Calculated properties

We ran PBEsol+Gutzwiller with U = 4 eV on CaNi$_{5}$ (P6/mmm) (u: 4.0) and found that its Gutzwiller mass enhancement m*/m is 1.08, its electronic specific heat coefficient per formula unit (Gutzwiller approximation) is 22.1 mJ/(mol K²) and its single-axis root-mean-square local moment of the most magnetic atom in the Gutzwiller approximation is 0.98 μ_B.